Simulation summary

Ca₂La₂Rh [P4/mmm] / mBEEF / theoretical band gap 0.00 eV
Al₄SiGe₃P₄ [Cm], -1% biaxial strain parallel to (001) / r²SCAN / energy relative to the unstrained cell 2.505 meV/atom / mean in-plane stress, positive in tension -1.918 GPa
MgIrSb [F-43m] / GGA-PBEsol / bulk modulus 120 GPa
KRbNaBiF₆ [F-43m], keeping the KRbNaInF₆ lattice / HSE06 / theoretical smallest direct gap 6.480 eV
YAlWO6 [P312] / HSE06 / theoretical band gap 4.54 eV
AuAsS₂ [Pm], keeping the AuPS₂ lattice / rev-vdW-DF2 (remark: without LO-TO splitting) / top optical phonon 410 cm-1
Ca₂YSe₃ [C2/m] / HSEsol / density of states within about 0.4 eV of the Fermi level 0.259 states/eV per atom
Pt5AlSn [P4/mmm] / HSE06 / volume 16.6 Å³/atom